Computed values

PBEsol on HSE06 geometries predicts that Au on Zr's site in monoclinic ZrO2 (P21/c) (charge +2, spin 1/2, about C1 symmetry, nucleus: O with 1 Au at 2.01 Å and 2 Zr at 2.18 to 2.26 Å, 2.64 Å from the atom with the most spin) has a ¹⁷O A_iso of -5.11 MHz, a uniaxial hyperfine constant b of the oxygen-17 nucleus (A∥ = a + 2b) of -10.3 MHz, an oxygen-17 quadrupole coupling constant (QCC) of -9.96 MHz and a site spin magnetisation (Voronoi-cell integration) of 0.067 electrons. TASK gives H_i close to the Ge(001)–Al2O3 boundary (0.5 Å into the amorphous Al2O3 from interface 2, the lower (001) face of Ge against Al2O3, bonded to 1 O at charge +1, bonded to 1 O at charge -1) (remark: one site in one model; shallow levels aren't counted; the H stays a proton, with its electrons on the stack's own atoms) an energetically favored charge state with EF at the VBM of germanium of 1 e and a q at EF = E_CBM of Ge of -1 e. r2SCAN predicts that an O atom (bonded to 3 Ga; 3.05 Å from the defect) at interstitial H (charge -1; as a hydroxyl; nearest metals Ga at 2.4 Å, Ga at 2.4 Å, Ga at 2.5 Å, In at 2.6 Å and Ga at 3.1 Å) in amorphous indium gallium oxide with an atomic In:Ga ratio of 1:2 (remark: not checked against measurements; a learned potential made the glass; metals trap two of the electrons, and in HSE06 such forms are almost never as stable as charge +1; includes a lasting rearrangement of the glass; without the cell's charged background, about 0.2 eV higher per unit of positive charge; with the core hole its sign may differ) has an O 1s XPS binding energy shift (initial-state approximation) referenced to the mean of all O sites in the defect-free film of 0.23 eV and a defect-induced initial-state shift in the O 1s binding energy of the same atom of 0.22 eV. HISS predicts that N(O) in cubic yttrium(III) oxide (net spin 1 μB at charge +2 and 0 μB at charge +1) (remark: one charge is never the lowest (negative U); the spin is unsure; such values missed their lab check) has a free-to-bound emission linewidth at 0 K (electron capture in charge state +2) of 0.60 eV. r2SCAN ΔSCF on r2SCAN+rVV10 geometries gives a C atom (bonded to 3 H and N; one of 2 alike) of intact adsorbed SiMe3(NMe2) on bare β-Si3N4(10-10) (coverage 0.76 per nm²) (remark: not checked against measurements; a bond of the surface opens) a C 1s core-electron binding energy (CEBE) relative to that of C with 3 H and one N as bonded neighbours in the free Me3SiNMe2 molecule of 1.09 eV, an initial-state contribution to the C 1s core-level shift relative to C bonded to 3 H and N in gas-phase SiMe3(NMe2) of 2.31 eV and a C 1s XPS shift, final-state part (ref. C bonded to 3 H and 1 N in SiMe3(NMe2) gas) of -1.22 eV. DD-r2SCAN gives Na(Ga) in beta-gallia (C2/m, No. 12) (on the Ga site with 6 O neighbours at a mean 2.00 Å, net spin 0 μB at charge 0 and 1 μB at charge -1) (remark: a lower electronic state was found; one vibration describes it poorly; the host also self-traps holes; from an extrapolated curve; such barriers missed their lab check, and real ones can be far lower) a Marcus barrier for hole capture in charge state -1 of 0.28 eV. r2SCAN+rVV10 predicts that CF adsorbed on hydroxylated anatase TiO2(001), with 4.7 terminal OH per nm² (coverage 0.78 per nm², intact) (remark: a self-trapped state could be lower; the gap nearly closes, so it's sensitive to the cell and method; the real surface's reconstruction is left out; at best metastable, as a reacted form is lower in r2SCAN+rVV10; a bond of the surface opens) has a surface deformation energy of 4.29 eV, an E_def(adsorbate) of 0.11 eV, an interaction energy between the deformed adsorbate and the deformed surface of -7.62 eV, an E_ads,nl (nonlocal dispersion part of the adsorption energy) of -0.15 eV, a change in vibrational zero-point energy (ZPE) due to adsorption of 0.13 eV and a highest normal-mode wavenumber of the adsorbate in the harmonic approximation of 1637 cm-1. r2SCAN on HSE06 geometries predicts that Pb on Ga's site in wurtzite GaN (P63mc) (charge 0, spin 1/2, about C3v symmetry, nucleus: Ga with 4 N at 1.93 to 1.95 Å, 6.78 Å from the atom with the most spin, mean of 6 alike) (remark: the isotropic part lacks core polarization; in a test radical the isotropic part was over 25% off the all-electron value) has an isotropic hf interaction constant a of ⁶⁹Ga of 9.99 MHz and a ⁶⁹Ga anisotropic hyperfine parameter b (A∥ = a + 2b) of 0.42 MHz.